Relaxed structures from a DFT study of interstitial H near the interface of SiO2 on Si(001) (model 2)

They can include metastable forms and reference structures, such as a clean host or a free molecule. Learned potentials proposed many of the starting structures, and made any amorphous part.

A periodic cell (H7O84Si167, charge -1), relaxed in r2SCAN:
258
Lattice="12.1738 0 0 0 12.1738 0 0.0833 -0.0539 29.9199" pbc="T T T"
H 12.116 8.165 0.059
Si 9.068 6.932 0.219
Si 7.029 10.729 0.548
Si 4.101 5.228 0.671
O 7.848 7.915 0.666
Si 0.931 0.394 0.824
O 8.602 5.556 0.932
H 3.526 1.215 1.116
Si 10.061 2.992 1.109
O 3.85 6.78 1.056
Si 11.162 7.74 1.099
O 2.042 11.407 1.142
Si 4.911 1.743 1.225
Si 0.022 4.081 1.23
Si 10.908 11.628 1.268
Si 7.313 8.824 1.946
O 2.982 9.085 1.881
Si 6.144 0.036 2.218
Si 8.73 4.574 2.24
Si 1.131 2.319 2.305
Si 4.733 3.742 2.374
Si 3.534 7.634 2.414
Si 9.918 1.132 2.492
Si 12.053 6.054 2.47
Si 10.991 9.639 2.472
Si 2.51 10.549 2.455
Si 6.734 4.259 3.539
Si 5.581 7.984 3.506
Si 7.925 0.647 3.642
Si 9.027 9.173 3.624
Si 4.348 11.481 3.618
Si 2.954 2.991 3.686
Si 1.793 6.663 3.708
Si 10.268 5.444 3.824
Si 0.635 10.209 3.832
Si 11.645 1.797 3.883
Si 6.122 6.113 4.899
Si 3.673 1.149 4.979
Si 7.303 2.465 4.994
Si 9.631 7.334 5.046
Si 4.933 9.698 5.018
Si 8.486 10.978 5.022
Si 2.387 4.826 5.055
Si 0.046 12.091 5.135
Si 10.967 3.642 5.162
Si 1.217 8.415 5.171
Si 4.285 5.468 6.313
Si 1.891 0.55 6.423
Si 5.481 1.818 6.354
Si 9.106 3.023 6.428
Si 7.848 6.692 6.406
Si 11.493 7.87 6.431
Si 3.098 9.079 6.406
Si 6.698 10.346 6.408
Si 10.33 11.526 6.406
Si 0.612 4.259 6.489
Si 6.087 0 7.74
Si 4.877 3.649 7.721
Si 9.733 1.183 7.762
Si 1.247 2.388 7.774
Si 8.494 4.863 7.767
Si 12.136 6.077 7.821
Si 3.674 7.26 7.751
Si 7.272 8.518 7.773
Si 10.929 9.709 7.777
Si 2.478 10.905 7.776
Si 7.912 0.579 9.108
Si 11.579 1.769 9.117
Si 3.063 3.029 9.12
Si 6.683 4.243 9.13
Si 1.826 6.703 9.125
Si 5.458 7.909 9.138
Si 9.103 9.108 9.127
Si 0.611 10.312 9.107
Si 4.285 11.558 9.124
Si 10.311 5.453 9.157
Si 3.659 1.19 10.491
Si 7.282 2.383 10.468
Si 10.94 3.591 10.463
Si 2.44 4.866 10.461
Si 6.094 6.093 10.482
Si 9.725 7.309 10.498
Si 1.221 8.525 10.51
Si 4.862 9.747 10.501
Si 8.515 10.941 10.483
Si 12.184 12.113 10.495
Si 9.113 2.958 11.815
Si 0.596 4.242 11.787
Si 4.27 5.479 11.824
Si 6.693 10.365 11.844
Si 1.842 0.542 11.856
Si 5.475 1.786 11.865
Si 7.906 6.73 11.857
Si 11.547 7.929 11.863
Si 3.037 9.169 11.877
Si 10.347 11.504 11.857
Si 1.236 2.413 13.11
Si 8.5 4.823 13.092
Si 12.151 6.066 13.141
Si 9.702 1.129 13.213
Si 4.881 3.644 13.173
Si 3.687 7.324 13.161
Si 7.35 8.604 13.226
Si 10.966 9.733 13.307
Si 2.426 10.94 13.345
Si 6.029 12.125 13.262
Si 11.588 1.802 14.444
Si 1.827 6.69 14.419
Si 3.036 3.039 14.472
Si 6.726 4.265 14.51
Si 10.281 5.432 14.454
Si 5.522 7.955 14.521
Si 7.861 0.516 14.607
Si 9.139 9.175 14.707
Si 0.576 10.367 14.745
Si 4.269 11.492 14.749
Si 2.617 4.944 15.739
Si 7.381 2.451 15.845
Si 10.959 3.606 15.775
Si 6.372 6.191 15.812
Si 3.655 1.289 15.924
Si 9.423 7.119 15.868
Si 1.131 8.376 15.928
Si 12.15 0.165 16.02
Si 4.859 9.571 16.122
Si 8.481 10.986 16.177
O 7.896 6.646 16.416
Si 0.629 4.482 16.891
Si 11.518 7.296 17.098
Si 10.094 0.305 17.244
Si 5.537 1.995 17.177
Si 9.33 2.629 17.174
Si 4.403 6.241 17.184
Si 3.14 8.258 17.245
Si 1.81 0.935 17.341
O 12.154 5.86 17.554
Si 6.749 9.923 17.572
H 5.215 7.297 17.997
O 5.282 3.323 18.076
O 6.001 0.832 18.212
H 2.17 11.973 18.23
Si 1.48 3.048 18.488
O 11.445 8.109 18.504
O 9.116 3.418 18.633
Si 4.3 4.463 18.685
O 2.935 8.545 18.871
O 2.886 3.712 19.018
Si 6.016 11.606 19.005
O 9.968 10.178 19.148
O 8.963 7.84 19.386
Si 7.415 8.404 19.421
Si 10.502 11.684 19.395
Si 10.348 8.666 19.519
O 4.526 11.378 19.621
O 0.511 2.935 19.794
O 6.503 7.115 19.795
O 12.069 11.712 19.867
O 4.953 4.93 20.104
Si 8.902 3.238 20.231
O 7.04 11.733 20.264
O 7.903 1.997 20.477
Si 2.958 8.317 20.471
H 7.313 9.31 20.587
O 9.641 0.064 20.659
Si 5.432 6.341 20.726
O 2.337 0.039 20.825
O 10.323 2.907 20.928
Si 8.115 0.489 21.014
O 8.238 4.505 21.008
O 4.117 7.276 20.954
O 1.492 7.848 20.979
O 11.061 8.7 20.962
Si 3.654 11.264 20.967
Si 11.907 2.764 21.183
O 3.235 9.729 21.2
Si 0.758 12.121 21.185
Si 0.064 7.903 21.73
O 0.165 1.326 21.783
O 11.695 6.385 21.832
O 6.235 5.899 22.079
O 4.555 11.699 22.234
O 0.128 3.858 22.291
O 0.657 10.993 22.316
Si 7.337 4.739 22.35
H 7.934 0.386 22.466
O 6.651 3.325 22.779
Si 12.008 5.284 22.956
O 0.153 8.623 23.192
O 8.25 5.186 23.623
Si 12.234 10.197 23.568
O 1.154 5.781 23.729
Si 4.598 -0.021 23.774
O 4.97 1.543 23.786
O 10.715 10.719 23.8
O 10.824 5.272 24.041
Si 6.133 2.592 24.124
O 3.144 11.89 24.435
Si 9.437 4.752 24.635
O 5.707 11.361 24.63
O 9.557 3.135 24.738
O 8.21 10.621 24.774
O 7.333 1.799 24.889
O 0.961 10.482 24.894
O 3.247 5.186 25.012
O 5.614 6.332 24.976
O 6.334 8.852 24.965
Si 9.732 11.065 25.034
O 5.509 3.72 25.09
Si 1.663 5.382 25.191
O 9.682 0.504 25.26
Si 6.733 10.367 25.354
Si 8.849 1.881 25.465
Si 4.753 5.069 25.502
Si 2.389 10.955 25.505
O 0.985 3.956 25.61
Si 6.058 7.577 25.898
O 3.313 9.681 25.892
O 9.22 5.416 26.101
O 1.302 6.595 26.211
O 10.302 10.14 26.232
O 2.92 2.436 26.579
O 7.394 7.22 26.735
O 0.46 1.533 26.816
Si 1.382 2.891 26.773
O 2.159 11.73 26.904
O 8.798 2.218 27.042
O 4.87 7.89 26.95
O 6.679 10.517 26.986
O 4.73 5.132 27.121
H 3.629 2.643 27.197
Si 8.289 5.996 27.289
Si 3.738 8.978 27.297
O 12.029 8.481 27.501
Si 1.103 7.409 27.598
Si 11.131 9.849 27.576
Si 0.904 0.211 27.676
O 7.308 4.791 27.776
O 12.004 11.191 27.849
O 2.436 8.275 27.946
O 5.436 2.896 28.088
O 1.129 3.675 28.149
Si 5.771 4.489 28.161
O 5.516 0.276 28.269
O 4.422 10.041 28.325
Si 5.842 10.848 28.364
O 9.284 0.129 28.505
O 9.162 6.569 28.532
Si 8.886 1.7 28.552
O 0.921 6.26 28.743
O 10.011 9.763 28.77
Si 5.869 1.655 29.051
O 1.264 0.729 29.172
O 7.463 1.804 29.306
Si 1.306 4.765 29.307
O 9.887 2.624 29.417
O 5.487 5.111 29.616
Si 9.395 11.07 29.593
O 2.881 4.693 29.749

A periodic cell (H7O84Si167, net moment 1 μB), relaxed in r2SCAN:
258
Lattice="12.1738 0 0 0 12.1738 0 0.0833 -0.0539 29.9199" pbc="T T T"
H 12.109 8.177 0.057
Si 9.059 6.947 0.216
Si 7.022 10.749 0.547
Si 4.099 5.247 0.676
O 7.842 7.934 0.664
Si 0.928 0.408 0.824
O 8.591 5.572 0.93
H 3.518 1.233 1.113
Si 10.054 3.009 1.095
O 3.854 6.798 1.062
Si 11.155 7.753 1.098
O 2.037 11.421 1.145
Si 4.903 1.759 1.224
Si 0.016 4.095 1.226
Si 10.903 11.642 1.262
Si 7.308 8.841 1.945
O 2.978 9.099 1.886
Si 6.138 0.053 2.219
Si 8.726 4.589 2.236
Si 1.127 2.333 2.304
Si 4.729 3.757 2.377
Si 3.532 7.65 2.42
Si 9.912 1.149 2.484
Si 12.048 6.067 2.469
Si 10.985 9.654 2.469
Si 2.505 10.563 2.459
Si 6.731 4.271 3.54
Si 5.58 8 3.511
Si 7.921 0.66 3.64
Si 9.023 9.187 3.625
Si 4.344 11.495 3.621
Si 2.95 3.002 3.688
Si 1.789 6.675 3.71
Si 10.264 5.457 3.824
Si 0.628 10.221 3.833
Si 11.638 1.81 3.879
Si 6.121 6.125 4.9
Si 3.67 1.161 4.983
Si 7.3 2.476 4.995
Si 9.631 7.348 5.05
Si 4.931 9.712 5.021
Si 8.483 10.992 5.021
Si 2.384 4.837 5.057
Si 0.04 12.104 5.136
Si 10.962 3.654 5.162
Si 1.214 8.429 5.175
Si 4.284 5.478 6.314
Si 1.887 0.559 6.425
Si 5.48 1.827 6.358
Si 9.103 3.031 6.432
Si 7.848 6.701 6.409
Si 11.493 7.885 6.44
Si 3.096 9.092 6.409
Si 6.697 10.358 6.411
Si 10.325 11.537 6.409
Si 0.609 4.268 6.49
Si 6.088 0.008 7.748
Si 4.876 3.659 7.724
Si 9.73 1.192 7.768
Si 1.243 2.396 7.776
Si 8.494 4.87 7.771
Si 12.135 6.086 7.822
Si 3.673 7.268 7.752
Si 7.272 8.529 7.774
Si 10.928 9.726 7.785
Si 2.476 10.917 7.781
Si 7.914 0.58 9.12
Si 11.576 1.777 9.123
Si 3.062 3.035 9.12
Si 6.682 4.247 9.134
Si 1.826 6.711 9.127
Si 5.458 7.914 9.139
Si 9.101 9.117 9.131
Si 0.612 10.329 9.117
Si 4.284 11.566 9.131
Si 10.312 5.458 9.161
Si 3.66 1.201 10.497
Si 7.283 2.386 10.474
Si 10.937 3.598 10.471
Si 2.439 4.87 10.461
Si 6.094 6.098 10.483
Si 9.721 7.314 10.498
Si 1.216 8.533 10.509
Si 4.863 9.75 10.501
Si 8.519 10.943 10.497
Si 12.185 12.129 10.514
Si 9.113 2.959 11.823
Si 0.597 4.247 11.792
Si 4.269 5.48 11.822
Si 1.85 0.555 11.874
Si 5.477 1.788 11.873
Si 7.906 6.73 11.86
Si 11.54 7.938 11.862
Si 3.032 9.175 11.869
Si 6.692 10.36 11.852
Si 10.355 11.503 11.875
Si 1.242 2.433 13.135
Si 8.499 4.823 13.097
Si 12.118 6.066 13.132
Si 9.7 1.133 13.216
Si 4.906 3.662 13.179
Si 3.69 7.326 13.153
Si 7.354 8.6 13.232
Si 10.973 9.719 13.326
Si 2.419 10.935 13.342
Si 6.028 12.12 13.267
Si 1.797 6.728 14.388
Si 11.588 1.799 14.452
Si 3.078 3.024 14.488
Si 6.733 4.28 14.53
Si 10.267 5.441 14.464
Si 5.519 7.944 14.517
Si 7.859 0.514 14.607
Si 9.145 9.155 14.717
Si 4.259 11.472 14.741
Si 0.596 10.341 14.766
Si 2.516 4.944 15.691
Si 7.377 2.45 15.847
Si 10.912 3.594 15.774
Si 6.38 6.211 15.823
Si 3.663 1.259 15.934
Si 9.426 7.114 15.891
Si 12.123 0.138 16.013
Si 1.165 8.348 15.975
Si 4.871 9.563 16.115
Si 8.484 10.979 16.16
O 7.89 6.653 16.461
Si 0.559 4.491 16.907
Si 4.21 6.069 16.936
Si 11.494 7.296 17.125
Si 5.543 1.956 17.171
Si 9.311 2.595 17.186
Si 10.079 0.279 17.258
Si 1.799 0.881 17.32
Si 3.21 8.242 17.273
Si 6.748 9.953 17.547
O 12.134 5.857 17.608
O 5.182 3.266 18.093
O 6.031 0.85 18.251
H 2.15 11.984 18.282
Si 1.324 2.95 18.437
O 11.343 8.084 18.537
O 9.099 3.377 18.646
Si 4.332 4.511 18.613
O 3.003 8.518 18.891
Si 6.018 11.605 19.017
O 2.823 3.713 19.145
O 9.9 10.162 19.19
Si 7.284 8.393 19.35
O 8.835 7.841 19.433
Si 10.477 11.657 19.411
O 6.258 7.113 19.504
Si 10.244 8.639 19.555
O 4.518 11.4 19.621
O 0.533 2.906 19.848
O 12.052 11.686 19.869
H 2.776 3.707 20.115
O 4.834 4.958 20.082
Si 8.882 3.21 20.243
O 7.052 11.696 20.269
O 7.881 1.979 20.525
Si 2.932 8.341 20.497
H 7.056 9.191 20.578
O 9.639 0.071 20.674
Si 5.376 6.385 20.663
O 2.318 0.052 20.821
O 10.311 2.892 20.935
O 1.441 7.906 20.947
Si 8.107 0.463 21.041
O 8.232 4.499 20.985
O 4.065 7.278 21.006
O 10.969 8.653 20.991
Si 3.648 11.288 20.974
Si 11.875 2.73 21.23
O 3.229 9.752 21.206
Si 0.74 12.089 21.192
Si 12.194 7.898 21.729
O 0.139 1.289 21.802
O 11.723 6.354 21.799
O 6.287 5.98 21.942
O 4.55 11.734 22.229
O 0.13 3.838 22.304
Si 7.33 4.782 22.317
O 0.657 10.948 22.302
H 7.919 0.341 22.488
O 6.572 3.41 22.754
Si 12.006 5.28 22.959
O 0.115 8.606 23.193
O 8.236 5.222 23.589
Si 12.219 10.184 23.574
O 1.152 5.778 23.721
Si 4.591 0.009 23.777
O 4.952 1.579 23.762
O 10.709 10.733 23.79
O 10.803 5.294 24.015
Si 6.108 2.637 24.108
O 3.133 11.909 24.422
Si 9.415 4.783 24.621
O 5.707 11.397 24.622
O 9.54 3.168 24.718
O 7.327 1.841 24.831
O 8.201 10.637 24.767
O 0.962 10.478 24.882
O 3.238 5.21 25.008
O 5.605 6.351 24.963
O 6.315 8.878 24.953
Si 9.722 11.087 25.026
O 5.494 3.744 25.097
O 9.666 0.531 25.223
Si 1.654 5.398 25.197
Si 8.833 1.907 25.443
Si 6.722 10.39 25.351
Si 4.741 5.096 25.512
Si 2.383 10.971 25.5
O 0.972 3.972 25.607
Si 6.045 7.602 25.889
O 3.315 9.705 25.883
O 9.196 5.449 26.08
O 1.284 6.619 26.198
O 10.301 10.171 26.222
O 2.917 2.468 26.548
O 7.382 7.247 26.724
O 0.453 1.553 26.817
Si 1.378 2.908 26.771
O 4.855 7.907 26.938
O 2.147 11.752 26.89
O 8.774 2.229 27.02
O 6.667 10.539 26.98
O 4.718 5.162 27.126
H 3.621 2.626 27.188
Si 8.272 6.021 27.284
Si 3.729 8.998 27.292
O 12.014 8.499 27.492
Si 1.089 7.429 27.593
Si 11.121 9.87 27.573
Si 0.897 0.228 27.677
O 7.293 4.812 27.76
O 11.999 11.207 27.846
O 2.421 8.299 27.932
O 5.42 2.916 28.083
O 1.141 3.692 28.146
Si 5.76 4.508 28.162
O 5.503 0.296 28.262
O 4.414 10.058 28.32
Si 5.832 10.869 28.364
O 9.274 0.148 28.494
Si 8.874 1.719 28.538
O 9.148 6.586 28.526
O 0.916 6.275 28.733
O 9.996 9.784 28.76
Si 5.857 1.674 29.047
O 1.266 0.741 29.17
O 7.452 1.827 29.292
Si 1.306 4.784 29.306
O 9.877 2.645 29.4
O 5.486 5.126 29.619
Si 9.385 11.092 29.588
O 2.878 4.719 29.752

A periodic cell (H7O84Si167, net moment 1 μB), relaxed in r2SCAN:
258
Lattice="12.1738 0 0 0 12.1738 0 0.0833 -0.0539 29.9199" pbc="T T T"
H 12.133 8.182 0.052
Si 9.074 6.952 0.201
Si 7.03 10.746 0.536
Si 4.117 5.252 0.664
O 7.857 7.932 0.662
Si 0.939 0.409 0.813
O 8.614 5.574 0.916
H 3.528 1.235 1.118
Si 10.065 3.01 1.084
O 3.878 6.804 1.055
Si 11.171 7.758 1.085
O 2.05 11.425 1.141
Si 4.914 1.761 1.217
Si 0.029 4.099 1.213
Si 10.914 11.645 1.258
Si 7.322 8.843 1.938
O 2.993 9.104 1.882
Si 6.15 0.054 2.209
Si 8.74 4.595 2.225
Si 1.138 2.338 2.293
Si 4.742 3.761 2.366
Si 3.548 7.654 2.411
Si 9.926 1.153 2.478
Si 12.061 6.071 2.458
Si 11 9.656 2.463
Si 2.519 10.567 2.453
Si 6.743 4.281 3.529
Si 5.593 8.007 3.506
Si 7.933 0.667 3.63
Si 9.037 9.193 3.617
Si 4.357 11.502 3.615
Si 2.961 3.011 3.677
Si 1.801 6.682 3.7
Si 10.278 5.465 3.814
Si 0.642 10.227 3.827
Si 11.651 1.818 3.871
Si 6.135 6.134 4.895
Si 3.682 1.171 4.974
Si 7.313 2.485 4.984
Si 2.397 4.846 5.049
Si 9.644 7.356 5.041
Si 4.942 9.721 5.017
Si 8.495 11 5.013
Si 0.054 12.112 5.127
Si 10.977 3.663 5.152
Si 1.229 8.435 5.169
Si 5.492 1.841 6.347
Si 4.296 5.49 6.308
Si 1.899 0.571 6.418
Si 9.115 3.044 6.42
Si 7.861 6.715 6.402
Si 11.505 7.895 6.431
Si 3.108 9.102 6.408
Si 6.708 10.37 6.404
Si 10.337 11.548 6.399
Si 0.621 4.279 6.482
Si 6.1 0.025 7.737
Si 4.889 3.671 7.716
Si 9.742 1.205 7.756
Si 1.256 2.409 7.768
Si 8.505 4.884 7.76
Si 12.147 6.097 7.817
Si 3.689 7.281 7.751
Si 7.284 8.543 7.769
Si 10.938 9.737 7.778
Si 2.487 10.931 7.78
Si 7.925 0.6 9.108
Si 11.587 1.79 9.112
Si 3.074 3.05 9.113
Si 6.695 4.267 9.125
Si 1.838 6.724 9.122
Si 5.475 7.929 9.14
Si 9.111 9.134 9.128
Si 0.618 10.344 9.113
Si 4.3 11.585 9.125
Si 10.32 5.472 9.152
Si 3.674 1.221 10.495
Si 7.297 2.409 10.463
Si 10.949 3.61 10.46
Si 2.452 4.884 10.459
Si 6.112 6.112 10.488
Si 9.724 7.326 10.49
Si 1.224 8.546 10.502
Si 4.88 9.772 10.497
Si 8.528 10.966 10.491
Si 12.19 12.148 10.509
Si 9.125 2.974 11.816
Si 0.607 4.26 11.781
Si 4.281 5.501 11.823
Si 11.542 7.947 11.846
Si 1.857 0.577 11.867
Si 5.495 1.819 11.865
Si 7.922 6.742 11.873
Si 3.045 9.196 11.856
Si 6.707 10.385 11.852
Si 10.357 11.531 11.878
Si 1.244 2.449 13.133
Si 8.529 4.83 13.111
Si 12.126 6.078 13.119
Si 3.689 7.354 13.144
Si 9.706 1.163 13.235
Si 4.919 3.681 13.186
Si 7.356 8.616 13.236
Si 6.046 -0.015 13.259
Si 10.973 9.735 13.306
Si 2.429 10.954 13.335
Si 1.796 6.746 14.374
Si 11.602 1.818 14.469
Si 3.083 3.042 14.483
Si 6.763 4.281 14.54
Si 10.312 5.418 14.484
Si 5.499 7.965 14.541
Si 7.858 0.553 14.632
Si 9.152 9.174 14.71
Si 0.588 10.354 14.741
Si 4.269 11.533 14.721
Si 2.527 4.965 15.676
Si 11.01 3.608 15.843
Si 6.469 6.239 15.809
Si 3.641 1.286 15.947
Si 7.382 2.478 15.919
Si 9.483 7.125 15.874
Si 12.132 0.132 16.001
Si 1.154 8.375 15.955
Si 4.874 9.644 16.098
Si 8.487 10.992 16.162
O 7.962 6.659 16.471
Si 4.244 6.299 16.565
Si 0.676 4.473 17.034
Si 5.488 2.038 17.216
Si 9.364 2.606 17.233
Si 11.533 7.288 17.154
Si 3.211 8.325 17.211
Si 10.1 0.269 17.255
Si 1.773 0.863 17.329
Si 6.736 9.995 17.55
O 12.2 5.869 17.647
O 5.076 3.416 18.01
H 2.159 11.897 18.201
O 5.938 0.944 18.332
H 3.518 5.403 18.356
O 11.303 8.081 18.547
Si 1.406 2.875 18.596
O 9.179 3.345 18.715
O 3.004 8.457 18.844
Si 4.074 4.191 19.007
Si 5.994 11.653 19.016
O 9.862 10.158 19.206
O 2.817 3.242 19.389
O 8.783 7.846 19.438
Si 7.216 8.355 19.355
Si 10.467 11.645 19.411
O 6.224 7.046 19.493
Si 10.199 8.632 19.567
O 4.509 11.357 19.606
O 0.251 2.79 19.736
O 12.034 11.646 19.88
O 4.916 4.793 20.241
Si 8.878 3.204 20.305
O 7.039 11.706 20.26
O 7.84 1.99 20.534
Si 2.923 8.278 20.453
O 9.622 0.097 20.649
H 6.953 9.156 20.573
Si 5.365 6.299 20.672
O 2.307 -0.018 20.798
O 4.019 7.172 20.95
O 1.412 7.904 20.9
Si 8.09 0.473 21.036
O 8.212 4.517 20.987
O 10.931 8.629 21
Si 3.639 11.23 20.958
O 10.236 2.869 21.118
Si 11.832 2.688 21.233
O 3.26 9.68 21.171
Si 0.735 12.059 21.191
Si 12.18 7.879 21.709
O 0.149 1.26 21.809
O 11.721 6.333 21.782
O 6.306 6.022 21.971
O 0.178 3.822 22.243
O 4.535 11.681 22.218
Si 7.332 4.805 22.333
O 0.66 10.92 22.306
H 7.916 0.33 22.484
O 6.582 3.43 22.774
Si 12.03 5.244 22.921
O 0.113 8.579 23.179
O 8.257 5.235 23.596
Si 12.223 10.154 23.572
O 4.965 1.555 23.722
O 1.163 5.757 23.699
Si 4.589 -0.011 23.754
O 10.715 10.71 23.795
O 10.833 5.237 23.99
Si 6.102 2.625 24.098
O 3.134 11.9 24.415
Si 9.438 4.768 24.61
O 5.705 11.382 24.608
O 9.532 3.153 24.72
O 7.316 1.827 24.832
O 8.202 10.619 24.757
O 6.315 8.862 24.941
O 0.969 10.444 24.88
O 3.235 5.211 25.023
O 5.615 6.326 24.959
Si 9.721 11.073 25.021
O 5.466 3.71 25.102
O 9.658 0.517 25.22
Si 1.649 5.391 25.182
Si 6.721 10.375 25.335
Si 8.823 1.893 25.437
Si 4.741 5.079 25.509
Si 2.389 10.955 25.488
O 0.974 3.965 25.605
Si 6.056 7.583 25.875
O 3.332 9.697 25.873
O 9.233 5.444 26.073
O 1.266 6.615 26.178
O 10.293 10.166 26.229
O 2.921 2.442 26.543
O 7.399 7.235 26.703
O 0.458 1.545 26.812
Si 1.386 2.898 26.762
O 4.87 7.893 26.93
O 2.149 11.734 26.881
O 8.766 2.214 27.017
O 6.668 10.53 26.966
O 4.732 5.151 27.125
H 3.634 2.636 27.161
Si 8.296 6.016 27.265
Si 3.741 8.983 27.279
O 12.018 8.496 27.489
Si 1.091 7.423 27.574
Si 11.125 9.865 27.57
Si 0.904 0.219 27.666
O 7.316 4.808 27.75
O 12.002 11.203 27.845
O 2.43 8.284 27.912
O 5.446 2.911 28.078
O 1.164 3.681 28.143
Si 5.783 4.503 28.153
O 5.508 0.287 28.261
O 4.422 10.042 28.314
Si 5.836 10.859 28.349
O 9.29 0.143 28.492
Si 8.879 1.71 28.533
O 9.161 6.591 28.513
O 0.922 6.27 28.717
O 10.007 9.776 28.766
Si 5.868 1.665 29.041
O 1.277 0.734 29.16
O 7.462 1.806 29.3
Si 1.32 4.783 29.292
O 9.88 2.644 29.393
O 5.506 5.122 29.612
Si 9.396 11.087 29.585
O 2.892 4.729 29.747
